Compound	Symmetry	Case	Functional	Result
Ga6Nb4TiHf	C2/m	-	HSE06	computed band gap E_g 0.00 eV
Al3B2P4As	Cm	(010) surface, 5.3 Å thin film	GGA-PBEsol	E_surf 1.05 J m-2
Cu2GeS3	Imm2	substitutional C impurity at the S site (C(S)) (next to 2 Cu and 2 Ge), substitution level 1/15	r2SCAN+SOC	average DOS within approximately ±0.4 eV of the Fermi level 0.294 states/eV per atom
hexagonal Co3N	-	substitutional C impurity at the N site (C(N)), substitution level 1/6	GGA-PBEsol	average DOS within approximately ±0.4 eV of the Fermi level 1.254 states/eV per atom; spin polarization near the Fermi level -43.21 %; cell spin magnetic moment 14.82 μB; maximum site-projected spin moment 0.880 μB
Ni2TeSe3	-	neutral Ni vacancy (next to 4 Se and 2 Te) in a sheet, 36-atom cell, from the pure elements	MACE-MPA-0 (machine-learned potential)	formation enthalpy 1.20 eV
BeP2	C2/c	Mg substituting for P (site 2 of 5), 1 in 32	SevenNet-l3i5 (machine-learned potential)	substitution energy 1.55 eV
CdInSbSe	-	(11-20) film, about 9 Å thick (on the ordered crystal's own axes), with As for the outermost Sb	HISS+SOC	IP 5.77 eV
Y3IrAl3SnGe	P3	neutral Al vacancy, 27-atom cell	r²SCAN	average outward movement of the atoms coordinating the defect site 0.028 Å; largest displacement of a host atom 0.168 Å